First-principles data

Sr₂SnS₃F₂ (Pnma), hole carriers
functional: r2SCAN with spin–orbit coupling
max. power factor/τ (T = 300 K): 8.4 ×10¹⁰ W/(m K² s)
max. power factor/τ (T = 600 K): 19 ×10¹⁰ W/(m K² s)
max. power factor/τ (T = 900 K): 24 ×10¹⁰ W/(m K² s)

BaAgSeF (P4/nmm), barium-on-silver antisite defect (BaAg), in the growth that favours it most
functional: r2SCAN with HSE06 band edges
remark: further charges may be stable
defect formation enthalpy with the Fermi energy at midgap: 2.44 eV